Simulation summary

We ran PBEsol on Ti2MoCu (P4/mmm) (on the lattice of Ti2MoAl) and found that its product of resistivity and electron mean free path in the ab plane is 8.984 10⁻¹⁶ Ω m² and its ρλ along the c-axis is 9.460 10⁻¹⁶ Ω m².
We ran PET-MAD-S 1.6 (machine-learned potential) on Sc2HfIr2 (#164) ([11-20] axis strained uniaxially by +1.5%) (remark: without LO-TO splitting) and found that its highest phonon wavenumber at q = 0 (without LO–TO splitting) is 250 cm⁻¹.